Calculations on DyNi2P2 (space group I4/mmm) with DFT-r2SCAN yield a shear modulus of elasticity of 93 GPa and a tensile modulus of 234 GPa. With DFT-r2SCAN, we obtain for hexagonal Nb₄ZnC₃ (space group P6₃/mmc, no. 194) a shear modulus of elasticity of 144 GPa and a tensile modulus of 354 GPa.